Simulation summary

We ran r2SCAN on monoclinic Sc-Fe-Ga compound ScFeGa (C2/m, no. 12) and found that its E$_{form}$ is -0.32 eV/atom.